First-principles data

We ran PBE on orthorhombic MgCO3 [Pnma] and found that its ΔH_f is -2.04 eV per atom. Experimentally, MgCO3 (magnesite, R-3c) has a formation enthalpy of -1095.8 kJ/mol (298.15 K).